DFT results

We ran optB88-vdW on Pt$_{\mathrm{Zr}}$ (6-fold site) in hexagonal zirconium monoxide (P-62m, no. 189) (1 in 27) and found that its DOS within ~0.4 eV of E$_F$ is 0.227 states/eV per atom.
When Pt$_3$Cu$_{17}$AuZn$_3$ (C2, no. 5) is calculated with rev-vdW-DF2, the DOS within ~0.4 eV of E$_F$ is 0.346 states/eV per atom.
When Hf$_{\mathrm{Ti}}^{0}$ (site 1 of 4) in HfTi$_9$Ge$_6$ (P312, no. 149) (32-atom cell) is calculated with PBEsol, the DOS within ~0.4 eV of E$_F$ is 0.727 states/eV per atom.
When ScTiIrNi (F-43m, no. 216) is calculated with HISS, the DOS within ~0.4 eV of E$_F$ is 0.504 states/eV per atom.
When Pt substituting for Sn in D019 Ti3Sn (P63/mmc) (16.7% Pt) is calculated with HSEsol (remark: doubtful: the average over energy may be far from the value at the Fermi level itself, and can even change the other way), the DOS within ~0.4 eV of E$_F$ is 0.660 states/eV per atom.
We ran PBEsol on MnPdP (P4/nmm, no. 129) and found that its DOS within ~0.4 eV of E$_F$ is 0.525 states/eV per atom, its near-E$_F$ spin polarization is -37.28 % and its largest on-site spin moment is 1.762 μB.
When Si$_{\mathrm{Bi}}$ in FeBi$_2$O$_6$ (P4$_2$/mnm, no. 136) (1 in 8) is calculated with r²SCAN, the DOS within ~0.4 eV of E$_F$ is 0.134 states/eV per atom, the near-E$_F$ spin polarization is -15.56 %, the net spin magnetisation per cell is 16.24 μB and the largest on-site spin moment is 3.959 μB.
When Cu substituting for Ni in Sc3Ni4Ge2Si2 (Immm) (25% Cu) is calculated with PBEsol, the DOS within ~0.4 eV of E$_F$ is 0.493 states/eV per atom.
When Gd$_{\mathrm{Y}}$ in tetragonal yttrium dicarbide (I4/mmm, no. 139) (1 in 8) is calculated with r²SCAN, the DOS within ~0.4 eV of E$_F$ is 0.254 states/eV per atom, the near-E$_F$ spin polarization is -1.18 %, the net spin magnetisation per cell is 6.989 μB and the largest on-site spin moment is 6.974 μB.
When I substituting for Se (site 1 of 2) in TaSe2 (Cm) (1 in 24) is calculated with N12, the DOS within ~0.4 eV of E$_F$ is 0.563 states/eV per atom.
We ran r²SCAN on Ti$_{\mathrm{Mo}}$ in MoNi$_2$Al (P4/mmm, no. 123) (1 in 8) and found that its DOS within ~0.4 eV of E$_F$ is 0.750 states/eV per atom.
We ran r²SCAN on MoPd$_5$ (Cmmm, no. 65) and found that its DOS within ~0.4 eV of E$_F$ is 0.875 states/eV per atom.